DFT results

Ti2VFe(110) surface (No. 123), film 8.3 angstroms in thickness; hybrid DFT (HSE06) (remark: doubtful: it includes the strain energy of another functional's geometry); surface energy 2.5 J/m^2
Ir5Rh4Co(101) surface (No. 123), film 10.6 angstroms in thickness; DFT (PBEsol); surface energy 3.0 J/m^2
Hg5S2Te3(100) surface (No. 119), film 8.9 angstroms in thickness; DFT-LDA (remark: doubtful: it includes the strain energy of another functional's geometry); surface energy 0.3 J/m^2
La2InGe(010) surface (No. 38), film 4.6 angstroms in thickness; r2SCAN+D3(BJ)-ATM; surface energy 1.2 J/m^2